{"formula": "bare Ru(0001)", "case": "reaction [C6H17N2Si]* + CoCp2 → C5H5* + [C6H17N2Si]Co(C5H5)* (CoCp2 = bis(cyclopentadienyl)cobalt) at a full inhibitor layer of bis(dimethylamino)dimethylsilane (bound by SiMe2(NMe2)2 → SiC6H17N2* + ½ H2; 1.9 per nm²), 1.57 nm² cell", "xc": "optB88-vdW//r2SCAN+rVV10", "remark": "not checked against measurements; from a constrained structure, not a true saddle", "transition-state energy (relative to the separated reactants) [eV]": 1.91, "activation barrier (from the adsorbed state) [eV]": 2.77}
{"formula": "bare W(110)", "case": "reaction Si2Cl6 → Si(SiCl3)Cl2* + Cl* at a full inhibitor layer of butanethiol (bound by BuSH → C4H9S* + ½ H2; 6.1 per nm²), 1.48 nm² cell", "xc": "optB88-vdW//r2SCAN+rVV10", "remark": "not checked against measurements; from a constrained structure, not a true saddle; the inhibitors move aside, over an unknown barrier", "transition-state energy (relative to the separated reactants) [eV]": 2.78, "activation barrier (from the adsorbed state) [eV]": 3.27, "shift of the transition-state energy by the inhibitor (inhibited less uninhibited surface, each at its best site) [eV]": 3.35}
{"formula": "clean TiN(100) surface", "case": "reaction [C6H5O]* + Ru(tmm)(CO)3 → [C6H5O]Ru(tmm)(CO)2* + CO (Ru(tmm)(CO)3 = tricarbonyl(trimethylenemethane)ruthenium) at a full inhibitor layer of phenol (bound by phenol → C6H5O* + ½ H2; 5.6 per nm²), 1.78 nm² supercell", "xc": "optB88-vdW//r2SCAN+rVV10", "remark": "not checked against measurements; from a constrained structure, not a true saddle; other bonds change too", "transition-state energy (relative to the separated reactants) [eV]": 11.33, "activation barrier (from the adsorbed state) [eV]": 11.87}
{"formula": "a-HfO2 with a surface OH coverage of 6.7 per nm²", "case": "reaction [C4H7O2]* + Hf(NMe2)4 → NMe2* + [C4H7O2]Hf(NMe2)3* (Hf(NMe2)4 = tetrakis(dimethylamido)hafnium) at a full inhibitor layer of butanoic acid (bound by nPrCOOH + OH* → C4H7O2* + H2O; 5.0 per nm²), less one molecule per cell,, 1.19 nm² supercell", "xc": "optB88-vdW//r2SCAN+rVV10", "remark": "not checked against measurements; a higher saddle may lie on the way; from a constrained structure, not a true saddle; one patch of a glass that a learned potential made", "transition-state energy (relative to the separated reactants) [eV]": 2.09, "activation barrier (from the adsorbed state) [eV]": 3.24}
{"formula": "clean cobalt (0001) surface", "case": "reaction CoCp(CO)2 → Co(C5H5)(CO)* + CO* (CoCp(CO)2 = dicarbonyl(cyclopentadienyl)cobalt) at a full inhibitor layer of acetylacetone (enol) (bound by Hacac → C5H7O2* + ½ H2; 2.7 per nm²), 1.47 nm² supercell", "xc": "optB88-vdW//r2SCAN+rVV10", "remark": "not checked against measurements; from a constrained structure, not a true saddle; the inhibitors move aside, over an unknown barrier; the top may be a constrained point on the way into the layer", "transition-state energy (relative to the separated reactants) [eV]": 0.80, "shift of the transition-state energy by the inhibitor (inhibited less uninhibited surface, each at its best site) [eV]": 3.14}
{"formula": "a-SiO2 with a surface OH coverage of 4.1 per nm²", "case": "reaction O-[C10H23Si]* + Ru(EtCp)2 → O-Ru(EtCp)* + [C10H23Si]EtCp (Ru(EtCp)2 = bis(ethylcyclopentadienyl)ruthenium) at a full inhibitor layer of (dimethylamino)dimethyl(octyl)silane (bound by SiMe2(nOct)(NMe2) + H* → SiC10H23* + C2H7N; 2.8 per nm²), 1.45 nm² supercell", "xc": "optB88-vdW//r2SCAN+rVV10", "remark": "not checked against measurements; a structure isn't fully relaxed; from a constrained structure, not a true saddle; one patch of a glass that a learned potential made; the slab has a lower form", "transition-state energy (relative to the separated reactants) [eV]": 4.14, "activation barrier (from the adsorbed state) [eV]": 5.58}
{"formula": "bare amorphous Al2O3", "case": "reaction [C6H6N]* + Ru(tmm)(CO)3 → [C6H6N]Ru(tmm)(CO)2* + CO (Ru(tmm)(CO)3 = tricarbonyl(trimethylenemethane)ruthenium) at a full inhibitor layer of aniline (bound by aniline → C6H6N* + H*; 2.7 per nm²), 1.11 nm² cell", "xc": "optB88-vdW//r2SCAN+rVV10", "remark": "not checked against measurements; an unconfirmed saddle; one patch of a glass that a learned potential made", "transition-state energy (relative to the separated reactants) [eV]": 0.94, "activation barrier (from the adsorbed state) [eV]": 2.17}
{"formula": "Mo native oxide, modeled as a-MoO3 with 4.1 OH/nm²", "case": "reaction O-H* + HfCl4 → O-HfCl3* + HCl at a full inhibitor layer of ethanol (bound by EtOH + OH* → C2H5O* + H2O; 3.4 per nm²), 1.46 nm² supercell", "xc": "rev-vdW-DF2//r2SCAN+rVV10", "remark": "not checked against measurements; from a constrained structure, not a true saddle; one patch of a glass that a learned potential made", "transition-state energy (relative to the separated reactants) [eV]": -0.45, "activation barrier (from the adsorbed state) [eV]": 0.99, "shift of the transition-state energy by the inhibitor (inhibited less uninhibited surface, each at its best site) [eV]": 0.04}
{"formula": "model of the native oxide film on cobalt, wurtzite CoO(0001) with bridging OH at a surface density of 5.7 nm⁻²", "case": "reaction O-H* + MoO2Cl2 → O-MoO2Cl* + HCl at a full inhibitor layer of butylphosphonic acid (bound by BuPO3H2 → PC4H10O3* + H*; 2.8 per nm²), 1.40 nm² supercell", "xc": "r2SCAN+rVV10", "remark": "not checked against measurements; an unconfirmed saddle; its electronic state is in doubt", "transition-state energy (relative to the separated reactants) [eV]": -0.31, "activation barrier (from the adsorbed state) [eV]": 0.83, "shift of the transition-state energy by the inhibitor (inhibited less uninhibited surface, each at its best site) [eV]": 1.33}
{"formula": "H/Si(110) (1 H on each first-layer Si)", "case": "reaction MoCl5 → MoCl4* + Cl* (opening one of the surface's Si-Si bonds), 1.25 nm² supercell", "xc": "HSE06-D3(BJ)//r2SCAN+rVV10", "remark": "r2SCAN+rVV10 missed its lab check on barriers; a higher saddle may lie on the way; a spin crossing wasn't calculated; other bonds change too", "transition-state energy (relative to the separated reactants) [eV]": 0.49, "largest barrier from a minimum on the path itself [eV]": 1.47}
{"formula": "disordered RuO2 layer on Ru(0001), with 3.8 OH per nm² (a model of ruthenium's native oxide)", "case": "reaction Ru(EtCp)2 → C14H17Ru* + H* (by C-H scission; Ru(EtCp)2 = bis(ethylcyclopentadienyl)ruthenium) at a full inhibitor layer of bis(dimethylamino)dimethylsilane (bound by SiMe2(NMe2)2 + H* → SiC4H12N* + C2H7N; 1.9 per nm²), less one molecule per cell,, 1.57 nm² supercell", "xc": "r2SCAN+rVV10", "remark": "not checked against measurements; an unconfirmed saddle; one patch of a glass that a learned potential made", "transition-state energy (relative to the separated reactants) [eV]": 0.27, "shift of the transition-state energy by the inhibitor (inhibited less uninhibited surface, each at its best site) [eV]": 0.69}
{"formula": "clean molybdenum (110) surface", "case": "reaction InCp → C5H4In* + H* (by C-H scission; InCp = (cyclopentadienyl)indium) at a full inhibitor layer of butanethiol (bound by BuSH → C4H9S* + ½ H2; 5.9 per nm²), 1.54 nm² supercell", "xc": "r2SCAN+rVV10", "remark": "not checked against measurements; the inhibitors move aside, over an unknown barrier; the top may be a constrained point on the way into the layer", "transition-state energy (relative to the separated reactants) [eV]": 2.71, "shift of the transition-state energy by the inhibitor (inhibited less uninhibited surface, each at its best site) [eV]": 5.10}
{"formula": "4H-SiC(0001) with each outermost Si atom capped by a single OH", "case": "reaction O-H* + Mo(PhEt)2 → O-Mo(PhEt)(PhEt·H)* (Mo(PhEt)2 = bis(ethylbenzene)molybdenum), 0.98 nm² supercell", "xc": "optB88-vdW//r2SCAN+rVV10", "remark": "r2SCAN+rVV10 missed its lab check on barriers; a lower path may exist; crowded by its periodic images; on the hexagonally stacked one of this polytype's two terraces", "transition-state energy (relative to the separated reactants) [eV]": 1.17}
{"formula": "a-Si3N4 with 4.3 NH2/nm² and 4.3 NH/nm²", "case": "reaction N-H* + MoCp2H2 → N-MoH(C5H5)2* + H2 (MoCp2H2 = bis(cyclopentadienyl)dihydridomolybdenum) at a full inhibitor layer of acetic acid (bound by AcOH + NH2* → C2H3O2* + NH3; 4.3 per nm²), less one molecule per cell,, 1.16 nm² supercell", "xc": "ωB97M-V//r2SCAN+rVV10", "remark": "not checked against measurements; a structure isn't fully relaxed; from a constrained structure, not a true saddle; its edge-sharing tetrahedra may be unusually reactive; one patch of a glass that a learned potential made; the slab has a lower form", "transition-state energy (relative to the separated reactants) [eV]": 2.67, "activation barrier (from the adsorbed state) [eV]": 3.68, "shift of the transition-state energy by the inhibitor (inhibited less uninhibited surface, each at its best site) [eV]": 0.64}
{"formula": "bare Pt(111)", "case": "reaction [C4H10O3P]* + Ru(tmm)(CO)3 → [C4H10O3P]Ru(tmm)(CO)2* + CO (Ru(tmm)(CO)3 = tricarbonyl(trimethylenemethane)ruthenium) at a full inhibitor layer of butylphosphonic acid (bound by BuPO3H2 → PC4H10O3* + ½ H2; 4.8 per nm²), 1.67 nm² cell", "xc": "optB88-vdW//r2SCAN+rVV10", "remark": "not checked against measurements; an unconfirmed saddle", "transition-state energy (relative to the separated reactants) [eV]": 1.12, "activation barrier (from the adsorbed state) [eV]": 1.58}
{"formula": "Si0.5Ge0.5(100)-(2×1):H (1 H per dimer atom)", "case": "reaction MoOCl4 → MoCl4* + O*, 1.22 nm² supercell", "xc": "r2SCAN+rVV10", "remark": "this method missed its lab check on barriers; a higher saddle may lie on the way; one random arrangement of the alloy; other bonds change too", "transition-state energy (relative to the separated reactants) [eV]": 0.02}